Simulation summary

Formula & Symmetry & Functional & CIELAB lightness L* & CIE a* & CIE 1976 b* coordinate & CIELAB chroma C* \\
\hline
Mn2TeSe2 & Immm & r2SCAN & 71 & -8 & 7 & 10 \\
LaGa2Al2 & I4/mmm & r2SCAN & 81 & 3 & 1 & 3 \\
Al2Ni4TaSc & P4/mmm & r2SCAN & 72 & -4 & -1 & 4 \\
Pt4Ca3Si4 & Immm & r2SCAN & 81 & -3 & 7 & 8 \\
GaIn3Ba & I4mm & r2SCAN & 82 & -1 & -4 & 4 \\
ZnY2Ca & P4/mmm & r2SCAN & 83 & -5 & 11 & 13 \\
Rh8YCa3 & R3m & r2SCAN & 86 & 1 & 9 & 9 \\
NiMg2Ge2 & C2/m & r2SCAN & 75 & -1 & -4 & 4 \\
CuPd5Ge & C2/c & r2SCAN & 83 & 0.00 & 4 & 4 \\
AlInCu2Ni2Zr2 & P-4m2 & r2SCAN & 70 & 5 & -3 & 6 \\
CeScSb & I4/mmm & r²SCAN+rVV10 & 64 & 1 & -9 & 9 \\
Nb5Ge3B & P6_3/mcm & r2SCAN & 78 & 1 & 4 & 4 \\
AlZn2Ag5Ca2 & P4/mbm & r2SCAN & 92 & -1 & 6 & 6 \\
ZnRh2La2 & Immm & r2SCAN & 74 & -1 & 0.00 & 1 \\
VRhPtZn & P4mm & r2SCAN & 83 & 0.00 & 4 & 4 \\
Ga7In3 & C2/m & r2SCAN & 95 & 0.00 & 0.00 & 0.00 \\
V12P7 & P-6 & r2SCAN & 81 & 1 & 4 & 5 \\
AlZnNi4Zr2 & P-3m1 & r2SCAN & 73 & 0.00 & -2 & 2 \\
Ga2Au3La & C2/m & r2SCAN & 81 & 1 & 11 & 11 \\
AuCu3Pd2 & Cmmm & r2SCAN & 83 & 1 & 6 & 6 \\
TaNbB3 & Cmcm & r2SCAN & 79 & 2 & 4 & 4 \\
BaAg2GaS4 & I222 & r2SCAN & 44 & 6 & -8 & 10 \\
AlRh2Mg & Fm-3m & r2SCAN & 78 & -1 & 5 & 5 \\
Sn4NiMg & I4/mcm & r2SCAN & 86 & 0.00 & -1 & 1 \\